oxygen on Nb(110) at +1% strain was studied in PET-MAD (a learned potential), where its ΔE_ads(O, θ = 1/4 ML) equals -5.86 eV, its differential O chemisorption energy (1/4 → 1/2 ML) equals -5.71 eV, its adsorption energy E_ads of the O added between 1/2 and 1 ML equals -5.20 eV and its perpendicular O vibrational frequency at 1/4 ML equals 479 cm⁻¹.

Pb hopping along O-Si⁴⁺-O at a Si(110)/SiO2 interface, model A (around 8: Si-O-Si 129° and 153°) at +5.0% strain was studied in r2SCAN (CP2K, on a learned potential's structure), where its formation energy with respect to the atom in crystalline silicon equals 1.79 eV and its E_final − E_initial for the jump equals -0.939 eV.

Within r2SCAN, a-Ti0.50Si0.50/Si contact sample #15 with Si-site Ga in the film (site #10, neighbors 6 × Ti, 2 × Si) is found to have a V_doped − V_undoped of 1.77 Å3, a residual energy E_res after removing the dopant of 0.0015 eV and an absolute value of the volume change that persists after the dopant is removed of 0.23 Å3.

Within PET-MAD (a learned potential), the Rh Σ5(210) GB with O inserted into cavity 1 is found to have an E_seg per defect of -1.16 eV, a γGB of 0.221 J m-2 and an excess free volume of 0.941 Å.

a Σ = 7 (123) CSL boundary in molybdenum (second structure) with interstitial carbon in cavity 1 was studied in r2SCAN (CP2K, on a learned potential's structure), where its specific GB resistivity γ equals 0.9027 fΩ m².

the B-on-Ge defect in atomic layer 2 (site 3, next to 1 Ge and 3 Si atoms) of the Si0.5Ge0.5/amorphous Ti0.33(Si,Ge)0.67 junction, sample 1 was studied in PET-MAD (a learned potential, unrelaxed), where its energy change on segregation from the bulk equals 0.0694 eV.

Within HSE06, Si hopping along Si¹⁺-Si¹⁺-O at a Si(110)/SiO2 interface, model A (entry 61: Si-Si 2.31 Å, Si-O-Si 150°) at -0.1% strain is found to have a formation energy with respect to the atom in crystalline silicon of 4.45 eV and an E_final − E_initial for the jump of -2.20 eV.

sample 14 of the contact of amorphous Ti0.50Si0.50 on silicon with Si replaced by B at plane 4, site 1 (4 Si neighbours) was studied in r2SCAN (VASP, relaxed), where its energy change on segregation from the bulk equals -0.732 eV, its ΔSBH for electrons equals 0.630 eV and its V_doped − V_undoped equals -4.80 Å3.

Within r2SCAN, a Σ3(111) grain boundary in Ir with B in hole 1 is found to have an E_seg per defect of -0.863 eV, a γGB of -1.98 J m-2 and an excess free volume of 1.06 Å.

a Σ9(114) grain boundary in W with N in hole 1 was studied in PET-MAD (a learned potential), where its E_seg per defect equals -2.22 eV, its γGB equals 0.726 J m-2 and its excess free volume equals 0.420 Å.

Within PET-MAD (a learned potential), the Cu Σ11(113) grain boundary with S substituted at the tight site is found to have an E_seg per defect of 0.145 eV, a γGB of 0.564 J m-2 and an excess free volume of 1.61 Å.

oxygen adsorbed on Rh(111) strained by -2% was studied in the mean of r2SCAN and BEEF-vdW, where its ΔE_ads(O, θ = 1/4 ML) equals -1.89 eV, its differential O chemisorption energy (1/4 → 1/2 ML) equals -1.45 eV, its adsorption energy E_ads of the O added between 1/2 and 1 ML equals -0.277 eV, its change in work function at a coverage of 1/4 monolayer equals 0.71 eV, its perpendicular O vibrational frequency at 1/4 ML equals 498 cm⁻¹ and its energy change on swapping the surface and subsurface layers under oxygen equals 0.00 eV per atom.

the oxygen diffusion step across site 21 (Si–O–Si = 130°) of amorphous SiO2 network model G, following Si(IV)–NH–Si(IV) with NH on the O site was studied in r2SCAN (VASP, relaxed, test path: True), where its formation energy with respect to the atom in crystalline silicon equals 2.63 eV and its migration barrier height ΔEm equals 1.28 eV.

the As-on-Ge defect in atomic layer 5 (site 3, next to 3 Ge and 1 Si atoms) of the Si0.5Ge0.5/amorphous Ti0.50(Si,Ge)0.50 junction, sample 9 was studied in a tunnelling model on HSE06 + SOC, where its log₁₀(ρc in Ω·cm²) equals -9.51.

the tungsten (110) surface with adsorbed O from an O2 exposure of 3 × 10⁻⁶ Torr·s at 350 K was studied in r2SCAN (VASP), where its differential O adsorption energy at the final coverage equals -4.31 eV and its mean Ead of atomic oxygen equals -4.26 eV.

Within PET-MAD (a learned potential, unrelaxed), S_Si at the a-Ti0.50Si0.50/Si interface (wide sample 3, layer 1, site 1, nearest neighbors: 3 Ti, 3 Si) is found to have an energy change on segregation from the bulk of -0.782 eV.